First-principles data

Q: What does HSE06 give for B_i near the a-Al$_2$O$_3$/a-InGaZn$_4$O$_7$ interface (site in a-InGaZn$_4$O$_7$ at 1.2 Å from interface no. 1, coordinated by 3 O in the +3 state and by 3 O in the +1 state) (remark: one site in one model; a metastable level; the glass itself may hold the carrier; includes a wider rearrangement of the stack; not converged with the cell's size; its depth differs with its charge; this method missed its lab check)?
A: The +2/+1 trap level above the valence band edge of amorphous InGaZn$_4$O$_7$ is 1.56 eV, the separation between the amorphous InGaZn$_4$O$_7$ conduction-band edge and the +2/+1 trap level, E$_C$ − E$_t$ is 0.91 eV, the +2/+1 trap level above the valence band edge of amorphous Al$_2$O$_3$ is 1.38 eV and the separation between the amorphous Al$_2$O$_3$ conduction-band edge and the +2/+1 trap level, E$_C$ − E$_t$ is 4.06 eV.

Q: What does optB88-vdW//rev-vdW-DF2 give for the reaction Ti(CH3)Cl3* + Si* → Ti(CH3)Cl2* + SiCl* on Si/Ti-terminated Ti5Si3(0001) (remark: this method puts whole depositions too far uphill; the program warned about an electronic state)?
A: The reaction energy at infinite separation of the adsorbed species is -0.37 eV.

Task: estimate the RPBE on rescaled r2SCAN geometries result for a substrate-free layer, 1.17 nm thick, parallel to the (001) plane of tantalum monoarsenide (TaAs) (I4$_1$md, no. 109) (8-atomic-layer asymmetric slab, ordered F adsorption on the Ta-terminated top side at 8.4 × 10¹⁴ atoms/cm², 300 K, conduction along the low-conductance in-plane <100> axis) (remark: not checked against measurements).
Answer: ballistic-limit G/W 3.11 G₀/nm, ballistic conductance per unit cross-sectional area 0.203 ×10¹⁵ S/m², ballistic conductance per unit area normalised by its bulk value 5.02 and conductivity normalised by its bulk value at the same constant τ 3.37

Q: What does r2SCAN+rVV10 give for a neutral Te atom on Si's site in H/Si(111) (cell cross-section 1.15 nm² parallel to the surface) (remark: this method missed its lab check)?
A: The layer-8-to-surface segregation energy, negative if favored is 0.99 eV, the E$_{seg}$(8→4) (negative = favourable) is 0.05 eV and the 8th-to-top-layer segregation energy including loss of the site's H as ½ H$_2$(g), negative if favoured is -1.54 eV.

Task: estimate the r2SCAN result for an O atom (bonded to 2 In and 1 Zn; to 2 In, 1 Ga and 1 Zn without the defect; 2.93 Å from the defect) at an O vacancy (charge 0; the missing O was bonded to 2 Ga and 1 Zn; nearest metals Ga at 1.3 Å, Zn at 1.9 Å, Ga at 2.7 Å, Zn at 2.8 Å and In at 3.4 Å) in amorphous mixed oxide of indium, gallium and zinc in the atomic proportions 2:1:2 (remark: not checked against measurements; a learned potential made the glass; includes a lasting rearrangement of the glass; with the core hole its sign may differ).
Answer: O 1s binding energy shift in the initial-state approximation, relative to the O mean in the pristine film -0.93 eV and initial-state chemical shift of the O 1s XPS binding energy from the same atom's defect-free value -0.74 eV

Q: What does r2SCAN give for the zinc–silicon complex (Zn$_\text{Ga}$–Si$_\text{Ga}$) in zinc blende gallium monoarsenide (F$\bar{4}$3m, no. 216) (charge 0, Cs symmetry, local vibrational mode: the 2nd highest of 3)?
A: The Δω$_{harm}$ (²⁸Si→³⁰Si at defect Si) is -10.1 1/cm.

Q: What does RPBE//r2SCAN+rVV10 give for the etch step (*N)2(*NH)Hf(NH2) + HF(g) → (*N)2(*NH)HfF + NH3(g) (HF replacing NH2; Hf in place of the reacting Si atom; the site also has a dative bond to *NH) on β-Si3N4(0001) with 6.0 NH2 and 6.0 NH per nm² (1.50 nm² cell) (remark: r2SCAN+rVV10 missed its lab check on barriers; a higher saddle may lie on the way; the saddle covers only a later part of the step; the saddle covers only part of the step; the saddle may be that of another motion)?
A: The reverse barrier from the adsorbed products is 0.26 eV.

Q: What does RPBE//r2SCAN+rVV10 give for the reaction 1/2 Cl2(g) → Cl(surface) on clean (2×2) adatom-reconstructed Si(111) surface, with rest atoms, after uptake of 7.8 Cl atoms/nm² (simulation cell with a 1.53 nm² cross-section parallel to the surface) (remark: r2SCAN+rVV10 missed its lab check on metals; a rebuilt layer, which a real surface needn't reach)?
A: The average ΔE of reaction over the coverage range from zero to the present coverage is -2.20 eV and the average reaction energy from 5.2 per nm² to this coverage is -2.10 eV.

Task: estimate the r2SCAN ΔSCF result for a W atom (bonded to 8 W at 2.51 to 3.32 Å and 2 Hf at 3.04 to 3.53 Å; 2.0 Å from the defect's centre; in the electrode's outer plane that the polarization points towards) at an O vacancy (2.0 Å into the orthorhombic Hf0.5Zr0.5O2 from the electrode's outer plane that the polarization points towards) in a stack of orthorhombic Hf$_{0.5}$Zr$_{0.5}$O$_2$ film between (001)-oriented tungsten electrodes (remark: atoms' shifts narrowly missed their lab check; one small model of the interface).
Answer: XPS binding-energy shift of W 4f from the same atom's defect-free value -0.26 eV

Q: What does ωB97M-V//r2SCAN+rVV10 give for EtSH adsorbed on AlN(0001), with three F for every four top Al atoms (coverage 1.00 per nm², intact) (remark: not checked against measurements; the slab has an unscreened polarization field; a bond of the surface opens)?
A: The binding energy to the surface (negative if bound) is -1.93 eV.

Q: What does r2SCAN give for a Ga atom (bonded to 4 O; 2.81 Å from the defect) at an O vacancy holding one H (charge +1; as H on metal; the missing O was bonded to 3 Ga; nearest metals Ga at 1.9 Å, Ga at 2.0 Å, Ga at 2.4 Å, Ga at 2.8 Å and Ga at 3.6 Å) in amorphous Ga2O3 (remark: such values missed their lab check; a learned potential made the glass)?
A: The gallium-71 quadrupolar coupling C_Q is 6.3 MHz and the EFG asymmetry parameter η is 0.39.

Task: estimate the PBE0-D3(BJ)//ωB97X-D3(BJ) result for the protonolysis reaction Ta(CH$_3$)$_3$Cl$_2$ + CH$_3$C(O)OH → Ta(CH$_3$C(O)O)(CH$_3$)$_3$Cl + HCl in the gas phase (remark: the same calculation in ωB97M-V missed its lab check on transition metals' reaction enthalpies).
Answer: ΔH$_{rxn}$ at 298 K 14.0 kJ mol⁻¹

Q: What does ωB97M-V/SMD//B3LYP-D4 give for H2O attack on the Si–Si bond of the silicon model cluster SiH$_3$–SiH$_3$ in aqueous solution (+6 explicit H2O, pure H2O, associative) (remark: this method missed its lab check)?
A: The free energy of activation ΔG$_{act}$ (25 °C, max. rise from reactants or any prior minimum) is 120.1 kJ mol⁻¹ and the log10 of the per-bond transition state theory rate in s⁻¹ at 25 °C in pure H2O is -8.2.

Task: estimate the PBEsol ΔSCF on r2SCAN+rVV10 geometries result for a C atom (bonded to 2 H, C and Zn, and to Hf of the surface) of intact adsorbed ZnEt2 on fluorinated monoclinic HfO2(001), with 7.6 bridging F per nm² (coverage 0.95 per nm²) (remark: its lab check passed, but had no case like this; one of several forms of this termination; the surface is metastable, as it has a lower form).
Answer: C 1s binding energy (referenced to the vacuum level of the adsorbate-free surface, calibrated to one measured line) 289.41 eV

Task: estimate the HSE06 result for the hydrogen–fluorine complex (H$_\text{i}$–F$_\text{O}$) in alpha-quartz silicon(IV) oxide (total magnetic moment 1 μB for q = -1 and 0 μB for q = -2) (remark: it has rearranged away from the named sites; one charge is never the lowest (negative U); the pair isn't bound at some charges).
Answer: configuration coordinate displacement ΔQ for the -1/-2 transition 3.89 amu^½ Å and maximum ionic displacement between the -1 and -2 charge states 0.68 Å

Task: estimate the RPBE on r2SCAN geometries result for an extra P atom in amorphous Cu50Zr50 (relaxed from the largest voids, mean over sites) (remark: not checked against measurements; a learned potential made the glass).
Answer: formation energy in the P-rich limit (bulk P reference) -2.22 eV